DFT results

a-SiO2 (4.1 OH/nm²), tricarbonyl(1,3-cyclohexadiene)ruthenium adsorbed on a full inhibitor layer of acetic acid (bound by AcOH + OH* → C2H3O2* + H2O; 3.4 per nm²), less one molecule per cell,, surface cell area 1.45 nm² | rev-vdW-DF2//r2SCAN+rVV10 (remark: not checked against measurements; one patch of a glass that a learned potential made; the slab has a lower form) | adsorption energy for molecular (undissociated) adsorption, negative if favourable: -0.57 eV
amorphous Si3N4 with 4.3 NH2 and 4.3 NH per nm², HfI4 adsorbed on a full inhibitor layer of acetic acid (bound by AcOH + NH2* → C2H3O2* + NH3; 4.3 per nm²), 1.16 nm² cell | optB88-vdW//r2SCAN+rVV10 (remark: not checked against measurements; one patch of a glass that a learned potential made; the slab has a lower form) | adsorption energy for molecular (undissociated) adsorption, negative if favourable: -1.33 eV